Computed values

1. O vacancy decorated with 2 H atoms near the amorphous HfO$_2$/amorphous InGaZn$_4$O$_7$ interface, 1.0 Å into the a-HfO$_2$ from interface 1: HISS (remark: one site in one model; shallow levels aren't counted; the passivant doesn't stay bonded at the defect; the defect moves or rebonds away from this site; its depth differs with its charge) stable charge across the gap of amorphous InGaZn4O7 4 e